formula; symmetry; system; theory; remark; bulk modulus [GPa]
Hf4Ru3Zn; P4/mmm; -; SevenNet-l3i5 (machine-learned potential); -; 165
UIn3; Pm-3m; -; HSE06 hybrid DFT; not the ground state; 67
PtCu5; P2/m; -; EAM (force field); -; 140
PdAu5Cu4; Cmmm; -; DFT (PBEsol); -; 175
Cd3S2Te; P63mc; -; Stillinger-Weber (force field); -; 53
TaCo7; Fm-3m; -; PET-OMat-S (machine-learned potential); -; 178
Ni2AuCuSn4; P312; -; PET-OMat-S (machine-learned potential); -; 94
VCrPt14; Imm2; -; SevenNet-0 (machine-learned potential); -; 250
ordered Sn0.2Si0.8C; P3m1; -; PET-MAD-S 1.6 (machine-learned potential); -; 195
NbW2Mo4; I4mm; -; PET-OMat-S (machine-learned potential); -; 250
Pb3O4 (red lead); P21/c; -; r2SCAN+rVV10; -; 29
Ti6IrBi; Pm-3; -; HSE06 hybrid DFT; -; 150
YLu2Hg3; P4/mmm; -; SevenNet-l3i5 (machine-learned potential); -; 69
Zr4CuIn3; P4/mmm; constrained to the Zr4AuIn3 lattice; r2SCAN meta-GGA; -; 92
Ga2SiSe; Aem2; -; DFT (PBEsol); -; 62
Tl2Se (thallium(I) selenide); P-3m1; constrained to the In2Se lattice; WC; -; 48